First-principles data

Crystal	Symmetry	Functional	Density of states N(E) averaged over approximately E<sub>F</sub> ± 0.2 eV [states/eV per atom]
BaCd<sub>2</sub>AgGe	I4mm	vdW-DF-C09	0.368